First-principles data

At the DFT (r2SCAN) level, Gd(TeO3)F in P21/m shows a formation energy from the elements of -2.60 eV atom⁻¹. According to DFT (r2SCAN), LaIrH6 in F-43m has a formation energy from the elements of -0.59 eV atom⁻¹. At the DFT (r2SCAN) level, KNaO in P4/nmm shows a formation energy from the elements of -1.26 eV atom⁻¹. According to DFT (r2SCAN), Na3NbO4 in I-42m has a formation energy from the elements of -2.37 eV atom⁻¹. At the r2SCAN+U level, AgCdMo2F16 in P-1 shows a formation energy from the elements of -2.31 eV atom⁻¹. According to DFT (r2SCAN), TiVPdSb3 in R3c has a formation energy from the elements of -0.35 eV atom⁻¹. According to DFT (r2SCAN), Cd2Mn3CrO8 in R-3 has a formation energy from the elements of -1.92 eV atom⁻¹. At the DFT (r2SCAN) level, CoZn3 in Pm-3m shows a formation energy from the elements of -0.02 eV atom⁻¹. At the r2SCAN+U level, K2Cr3F9 in Cm shows a formation energy from the elements of -2.93 eV atom⁻¹. According to DFT-PBE, TaFeAs in Pnma has a formation energy from the elements of -0.39 eV atom⁻¹. According to DFT (r2SCAN), CsAgAu2S2 in C2/m has a formation energy from the elements of -0.57 eV atom⁻¹. At the DFT (r2SCAN) level, CaLa2S4 in Pbam shows a formation energy from the elements of -2.44 eV atom⁻¹.